Calculated properties

Calculations on GeSiO4 in P321 with MS2 (remark: doubtful: it includes the strain energy of another functional's geometry) yield a formation energy per atom of -2.11 eV atom⁻¹.
With DFT (PBE), we obtain for HfMo2SnS8 in C2/m a calculated density of 4.725 g/cm^3, a mean distance to the closest neighbouring atom of 2.453 angstrom, a unit-cell edge length a of 12.20 angstrom, a unit cell dimension b of 6.680 angstrom, a c-axis lattice parameter of 7.654 angstrom and a conventional unit cell angle β of 122.8 °.
Calculations on ZrTaC2 in R-3m with optB86b-vdW yield a density of electronic states g(E) within roughly 0.2 eV on either side of the Fermi level of 0.290 states/eV per atom and an average Fermi velocity of 7.129 10⁵ m/s.
With PBE+D3(BJ)-ATM, we obtain for low cristobalite (SiO2) (at 1.5 GPa) an average electron effective mass of 0.50 m_e. Experimentally, SiO2 (amorphous) has an electron mass of 0.5 m_e (film, tunnelling effective mass, thermally grown thin oxide, Fowler-Nordheim tunnelling).
With PET-OMat-S (machine-learned potential), we obtain for a two-dimensional crystal of Ti2Te3S (biaxial strain ε∥ = +3%) a strain energy of 14.80 meV/atom and an average in-plane stress σ2D (+ tensile, − compressive) of 1.966 N/m.
With GFN1-xTB (tight binding), we obtain for cubic GaAs (+3% uniaxial strain parallel to [110]) a strain energy of 4.764 meV/atom and a uniaxial stress (tension positive) of 2.088 GPa.
With DFT (PBE), we obtain for a two-dimensional crystal of WRe2S6 an E_vac − E_VBM of 4.67 eV.
With MACE-MPA-0 (machine-learned potential), we obtain for TiSi in Cmmm (-3.6% uniaxial strain parallel to [001]) (remark: without LO-TO splitting) a top zone-centre optical mode of 394 cm⁻¹.
Calculations on Ru4Ge3Sn in R3 with PET-MAD-S 1.6+D3(BJ) (machine-learned potential) (remark: without LO-TO splitting) yield a top zone-centre optical mode of 286 cm⁻¹.
With WC, we obtain for half-Heusler LiZnP (+2.25% uniaxial strain parallel to [110]) a direction-averaged hole mass mh (harmonic mean) of 0.219 m_e.
Calculations on Cd3SeTe2 in P3m1 with DFT-LDA yield a mean atomic volume of 30.6 Å³ per atom.
Calculations on Ga5Te3S2 in I4/mmm with DFT (PBEsol) yield a mean atomic volume of 22.1 Å³ per atom.
Calculations on W2CrO9 in Cmmm with DFT (PBE) yield a density of electronic states g(E) within roughly 0.4 eV on either side of the Fermi level of 0.234 states/eV per atom, an isotropic shear modulus μ (Hill approximation) of 107.1 GPa, a Young's modulus (Voigt–Reuss–Hill average) of 265.0 GPa, a Hill-averaged Poisson ratio of 0.237, an aggregate compressional wave velocity VP of 7.612 km s⁻¹ and a transverse wave speed cT in a polycrystalline solid of 4.468 km s⁻¹.
With DFT-LDA, we obtain for WMoO6 in P4mm (-2% equibiaxial strain in (001)) a strain energy of 15.29 meV/atom and a mean in-plane stress (negative in compression) of -8.632 GPa.
Calculations on H2CdO2 in P-3m1 (-1% equibiaxial strain in (0001)) with DFT-LDA yield a computed direct gap Eg,dir of 1.975 eV.
With PET-OMAD-S (machine-learned potential), we obtain for NbTa5C6 in P-3m1 a mean atomic volume of 11.0 Å³ per atom.